Simulation summary

Within r²SCAN, Ag3CaF6 (#12) is found to have a volume of 15.4 Å^3/atom.

PdBaSi (#198) was studied in PBEsol, where its theoretical band gap equals 0.00 eV.